Simulation summary

With r²SCAN+rVV10, we obtain for Ag6Br5Cl (P3m1, #156) a hull distance of 77 meV atom⁻¹, a crystal binding energy relative to isolated atoms of 2.71 eV atom⁻¹ and a volumetric mass density of 5.64 g/cm^3.

Calculations on Yb4As3 (I-43d) with r²SCAN yield an Yb 5d contribution to N(EF) in states per eV per Yb atom of 0.088, an Yb 4f contribution to N(EF) in states per eV per Yb atom of 3.51, an As 4s contribution to N(EF) in states per eV per As atom of 0.004 and an As 4p contribution to N(EF) in states per eV per As atom of 0.093.

With r²SCAN+rVV10, we obtain for C28H28Br2N2O12 (P-1, #2) a ΔEf of -0.4 eV atom⁻¹.

With r²SCAN, we obtain for BaPtAsO6 (P312, #149) a DOS at the Fermi level (SOC included) of 0.13 per eV per atom.

With r²SCAN+U, we obtain for Sr3TiNb2O9 (P-3m1, #164) an electronic density of states at the Fermi level N(EF) of 0.24 per eV per atom.

With r²SCAN+rVV10, we obtain for Y2ScSb2 (P4/mbm) a mean atoms-in-molecules (AIM) charge on Y of 1.50 e, a mean atoms-in-molecules (AIM) charge on Sc of 0.92 e and a mean atoms-in-molecules (AIM) charge on Sb of -1.95 e.

Calculations on Ni2PdSi4 (R-3m, #166) with r²SCAN yield a Ni 3d contribution to N(EF) in states per eV per Ni atom of 0.19, a Pd 4d contribution to N(EF) in states per eV per Pd atom of 0.18 and a Si 3p contribution to N(EF) in states per eV per Si atom of 0.22.

With r²SCAN+rVV10, we obtain for Tl3Er3ZrSe8 (R-3m) an electron density-of-states effective mass of 1.1 m0, an effective conduction band density of states (300 K) of 3e+19 cm^-3, an energy of the next conduction band above the lowest one of 0.15 eV, a hole mass of 0.31 m0, a density of states effective mass of holes of 0.37 m0 and an effective density of states in the valence band at room temperature of 5.7e+18 cm^-3.

Calculations on CoOF3 (C2/m, #12) with r²SCAN+U+rVV10 yield a hole eff. mass (b direction) of 4.7 m0.

Calculations on Hf2MnCoIr2Al2 (P-4m2) with r²SCAN yield a net magnetization of 0.2 μB per atom.

Calculations on Zr4Co3In16 (P4/mmm, #123) with r²SCAN yield a real part of the dielectric function at 633 nm of 4.1 and an imaginary dielectric function ε2(633 nm) of 22.

With HSE06, we obtain for Na3AuO2 (P42/mnm, #136) a calculated minimum direct band gap of 3.00 eV, a calculated band gap including spin-orbit coupling of 2.92 eV and a calculated minimum direct band gap with spin-orbit coupling of 2.92 eV.